Computed values

Q: What does DFT-r2SCAN give for wurtzite-type AlN with magnesium substituted on 4.17% and titanium on 4.17% of the cation sites (stress-free, one quasi-random Al44Mg2Ti2N48 cell, uniform polarization reversal through the layered hexagonal structure) (remark: not checked against measurements)?
A: The switching barrier is 195.2 meV per formula unit, the energy of the reversed state relative to the start, with the dopants left in place is 1.8 meV per formula unit and the spontaneous polarization (half the charge switched along c) is 132.2 μC/cm².

Task: estimate the harmonic transition-state theory on optB88-vdW//rev-vdW-DF2 result for the loss of one H atom from adsorbed CH₃CHCHCH₂ to the Rh(111) surface, leaving CH₂CHCHCH₂* and H* (remark: the same calculation in rev-vdW-DF2 missed its lab check on barriers).
Answer: log10 of the forward rate constant in s⁻¹ (200 °C) 6.9, log10 of the forward rate constant in s⁻¹ (300 °C) 7.9, log10 of the forward rate constant in s⁻¹ (400 °C) 8.6 and log10 of the backward rate constant in s⁻¹ (300 °C, per site at unit coverages) 6.5

Q: What does r²SCAN-D4//ωB97X-D3(BJ) give for the gas-phase dissociative electron attachment e⁻ + CHF2O → COF2 + H⁻ (parent molecule: difluoromethoxy radical) (remark: not checked against measurements)?
A: The thermochemical threshold energy at 0 K is -0.39 eV.

Task: estimate the HSE06 (relaxed in HSE06) result for an interstitial O₂ in amorphous InGaZnO_x (In:Ga:Zn = 1:2:1) (at a site beside a void where it rests at charge 0 as a triplet O2 molecule, with O bonded to no metal, and O bonded to no metal, Fermi level at the conduction band minimum, against O2 gas) (remark: a learned potential made the glass; not checked against measurements, and a related check on crystals missed; without dispersion; one site in one model).
Answer: formation energy (charge 0) 0.55 eV, formation energy (charge -1) -0.03 eV and formation energy (charge -2) -0.28 eV